With transition-state theory on RPBE//r²SCAN+rVV10, we obtain for the etch step (*Si)(*SiH)2SiH + H2(g) → (*SiH)2SiH2 + *SiH (H2 breaking the Si-Si back bond) on hydrogen-terminated silicon (110) with one Si-H bond per top-layer atom (periodic slab with a lateral area of 1.25 nm²) (remark: r2SCAN+rVV10 missed its lab check on barriers) a log10 of the rate of crossing the barrier in s⁻¹ (from the gas at 1 Torr, per free site, 25 °C) of -42.5, a log10 of the rate of crossing the barrier in s⁻¹ (from the gas at 1 Torr, per free site, 250 °C) of -22.3 and a log10 of the rate of crossing the barrier in s⁻¹ (from the gas at 1 Torr, per free site, 600 °C) of -11.5.

With transition-state theory on r²SCAN+rVV10, we obtain for the etch step (*O)2SiF2 + COF2(g) → (*O)SiF3 + *OCOF (COF2 breaking the Si-O back bond) on geminal-silanol-terminated α-quartz SiO₂(0001) (9.7 OH nm⁻²) (periodic slab with a lateral area of 1.44 nm²) (remark: this method missed its lab check on barriers) a log10 of the rate of crossing the barrier in s⁻¹ (from the gas at 1 Torr, per free site, 25 °C) of -36.5, a log10 of the rate of crossing the barrier in s⁻¹ (from the gas at 1 Torr, per free site, 250 °C) of -21.0, a log10 of the rate of crossing the barrier in s⁻¹ (from the gas at 1 Torr, per free site, 600 °C) of -12.6, a log10 of the rate constant of crossing the barrier in s⁻¹ (from the adsorbed state, 25 °C) of -32.2, a log10 of the rate constant of crossing the barrier in s⁻¹ (from the adsorbed state, 250 °C) of -14.0 and a log10 of the rate constant of crossing the barrier in s⁻¹ (from the adsorbed state, 600 °C) of -4.4.